First-principles data

monoclinic HfNb$_{2}$MoC$_{4}$ (C2/m, No. 12), (010) surface, film thickness 6.3 Å by BEEF-vdW (remark: doubtful: it includes the strain energy of another functional's geometry) => surface formation energy 2.9 J/m²